1. amorphous SiO2 with 4.1 OH per nm², carrying the product of O-H* + Ru(PhEt)(Et-chd) → O-Ru(PhEt)(Et-chd·H)*, reaction Ru(PhEt)(Et-chd·H)* + H2 → RuH(PhEt)* + Et-chd·H2, 1.45 nm² cell, gas at 10 Pa: transition-state theory on r2SCAN+rVV10 (remark: not checked against measurements; one patch of a glass that a learned potential made; the precursor's own reaction is doubtful; the slab has a lower form) Ea for desorption of the gaseous product (Arrhenius, 250 °C) 0.68 eV, lg(A/s⁻¹), desorption of the gaseous product, T = 250 °C 17.4, log10 k in s⁻¹ for the product desorption step at 250 °C 10.9
2. Al(iPr-amd)(C2H5)2 on the Al/Co-terminated CoAl(110) surface, iPr-amd: N,N'-diisopropylacetamidinate: r2SCAN+rVV10//rev-vdW-DF2 (remark: the same calculation in rev-vdW-DF2 missed its lab check on binding energies; some starts fell apart, so it may be short-lived; the slab's lower magnetic state isn't used) free energy of adsorption with harmonic vibrational contributions at 200 °C and 10 Pa -0.01 eV, free energy of adsorption with harmonic vibrational contributions at 300 °C and 10 Pa 0.34 eV, free energy of adsorption with harmonic vibrational contributions at 400 °C and 10 Pa 0.69 eV
3. InGaZnO4 in the amorphous phase, O atom (bonded to 1 In and 3 Ga; 3.09 Å from the defect) at interstitial H (charge -1; as H on metal; nearest metals Ga at 1.6 Å, Zn at 1.8 Å, Zn at 2.9 Å, Ga at 3.1 Å and Zn at 3.5 Å): HSE06 on r2SCAN geometries (remark: such values missed their lab check; a learned potential made the glass; usually not the lowest form at this charge; includes a lasting rearrangement of the glass; the sign means little, as η is near 1) ¹⁷O quadrupolar coupling constant C_Q -2.72 MHz
4. As substituting for Si at the Σ5 (210)[001] symmetric tilt grain boundary in fluorite NiSi2, substituting on the most compressed Si site, one solute atom per 1.30 nm²: r2SCAN (remark: not checked against measurements) segregation energy relative to a substitutional site in bulk NiSi2 (negative = favorable segregation) 0.12 eV
5. amorphous In-Ga-Zn-O (In:Ga:Zn = 4:2:3), O atom (bonded to 3 In; 2.69 Å from the defect) at interstitial H (charge -1; as a hydroxyl; nearest metals In at 2.6 Å, In at 2.8 Å, Zn at 2.8 Å, In at 2.9 Å and Zn at 3.0 Å): HSE06 on r2SCAN geometries (remark: such values missed their lab check; a learned potential made the glass; it may ionize in a larger cell; metals trap two of the electrons, and in HSE06 such forms are almost never as stable as charge +1) ¹⁷O quadrupolar coupling constant C_Q 5.43 MHz
6. alpha-Al2O3 (space group R-3c), F on O's site next to interstitial H, charge 0, C1 symmetry, local vibrational mode: the 2nd highest of 3: r2SCAN deuterium isotopic shift Δν in the harmonic approximation (D substituted for the defect H) -364.7 1/cm, harmonic H/D frequency ratio with the defect's H replaced by D 1.361
7. a single Co adatom on one layer of pseudomorphic Ni on Cu(100): RPBE (remark: not checked against measurements; the added element's arrangement is assumed) Ea for hopping along the fast-diffusion direction 0.947 eV, activation barrier for atomic exchange between the adatom and the surface layer 0.388 eV
8. transition state in the aqueous cleavage of the Sn-O bond of Sn(OH)3-OSn(OH)3 (a cluster model of SnO2) by OH⁻, no further explicit waters, etchant at 1 mol/L, hydrolysis; at this point: Sn-O breaks: ωB97M-V/SMD//B3LYP-D4 bond order (Wiberg) of the Sn–O linkage to the departing fragment 0.04, IAO-derived charge of the tin center 1.99 e, partial charge on the leaving oxygen from intrinsic atomic orbital analysis -0.91 e